Crystal; Symmetry; System; Theory; Mean strain normal to the load axis [%]
chalcopyrite CdSiAs2; -; -2% strain applied along the [001] axis; HSE06 hybrid DFT; 0.715
Al2Te3; I41md, no. 109; +3.6% strain applied along the [110] axis; HSE06 hybrid DFT; -1.335